DFT results

gaseous CCl4⁺, doublet, in loosely held pieces, cation of: carbon tetrachloride by ωB97X-D3(BJ) -> shortest C-Cl distance 1.639 Å